First-principles data

Compound & Symmetry & Case & Functional & Remark & Energy of formation [eV] \\
\hline
YIr2Si2 & I4/mmm & neutral N interstitial, 25-atom cell, from the pure elements & PET-MAD-S 1.6 (machine-learned potential) & - & -0.24 \\
TaPt3SSe7 & P3m1 & neutral sulfur antisite on the selenium site (site 5 of 7), 36-atom cell, chemical potentials of the pure elements & PBE+D3(BJ) & - & -0.58 \\
MnCoF4 & Cmm2 & neutral cobalt vacancy, 24-atom cell, chemical potentials of the pure elements & PBE & doubtful & 0.52 \\
ordered Sn0.5Si0.25Ge0.25O2 & Immm & neutral oxygen vacancy (next to 1 Ge, 1 Si and 1 Sn), 24-atom cell, chemical potentials of the pure elements & r²SCAN & - & 4.26 \\
Pb4C3Ge & P-4m2 & neutral lead vacancy (next to 4 C), 32-atom cell, chemical potentials of the pure elements & r²SCAN+SOC & doubtful: it includes the strain energy of another functional's geometry & 3.92 \\
InGa3O6 & Cm & neutral O vacancy (site 5 of 6), 30-atom cell, from the pure elements & PBE & - & 4.17 \\
germanium nitride & I-43d & neutral germanium self-interstitial, supercell of 28 atoms, under germanium-rich conditions & revPBE & doubtful: it includes the strain energy of another functional's geometry & 8.15 \\
normal spinel magnesium gallate & - & neutral gallium vacancy, 28-atom cell, chemical potentials of the pure elements & PBE & - & 8.84 \\
GeSi4C5 & I-4m2 & neutral Si-on-Ge antisite, 50-atom cell, from the pure elements & PBE & - & -1.34 \\
ordered SnMoS0.5Se3.5 & P3m1 & neutral selenium vacancy (site 2 of 7), 36-atom cell, chemical potentials of the pure elements & rev-vdW-DF2 & - & 2.56 \\
NiCuAl5 & R3m & neutral Al vacancy (site 3 of 5), 28-atom cell, from the pure elements & PBE & doubtful: it includes the strain energy of another functional's geometry & 0.72 \\
ordered GaSe0.25S0.75 & P3m1 & neutral gallium vacancy (site 1 of 4), 32-atom cell, chemical potentials of the pure elements & PET-MAD-S 1.6+D3(BJ) (machine-learned potential) & - & 2.80 \\
delafossite silver gallium oxide & R-3m & neutral oxygen self-interstitial, 28-atom cell, chemical potentials of the pure elements & rSCAN & doubtful: it includes the strain energy of another functional's geometry & 2.20 \\
CrMo3C2N2 & P-6m2 & neutral N-on-C antisite, 32-atom cell, from the pure elements & r²SCAN & - & -1.02 \\
B20 PtAl & - & neutral aluminum vacancy, supercell of 32 atoms, under platinum-rich conditions & PBE & - & 0.88 \\
MoSSe & P-6m2 & neutral S vacancy, 24-atom cell, from the pure elements & PBE+D3(BJ) & - & 3.54 \\
IrCu & R-3m & neutral iridium vacancy, supercell of 32 atoms, under copper-rich conditions & r²SCAN & - & 1.81 \\
TaSiC2 & P3m1 & neutral carbon vacancy (site 4 of 6), 36-atom cell, chemical potentials of the pure elements & PBE & - & 2.45 \\
rock-salt zirconium nitride & - & neutral zirconium vacancy, supercell of 32 atoms, under nitrogen-rich conditions & PBEsol & doubtful & -0.31 \\
GaAl11 & Amm2 & neutral gallium antisite on the aluminum site (site 8 of 8), supercell of 36 atoms, under gallium-rich conditions & LDA & doubtful: it includes the strain energy of another functional's geometry & 0.10 \\
hexagonal hafnium diboride & - & neutral hafnium vacancy, supercell of 24 atoms, under hafnium-rich conditions & MS2 & doubtful: it includes the strain energy of another functional's geometry & 5.52 \\
Ga4Al2P5Sb & P1 & neutral antimony antisite on the gallium site (site 2 of 4), 24-atom cell, chemical potentials of the pure elements & PBEsol & doubtful & 2.66 \\
C14 CaMg2 & - & neutral calcium antisite on the magnesium site (12-fold site), supercell of 36 atoms, under magnesium-rich conditions & PBEsol & - & 0.82 \\
ordered In0.2Ga0.4Al0.4As & Cm & neutral arsenic vacancy (next to 1 Ga and 3 In), 30-atom cell, chemical potentials of the pure elements & PBEsol & doubtful & 1.63 \\